Crystal; Symmetry; Theory; ΔE(f → empty bands) in the Hubbard-I limit [eV]
rhombohedral holmium oxide fluoride; -; GGA-PBEsol; 7.2
YbHCl; P4/nmm; GGA-PBEsol; 1.8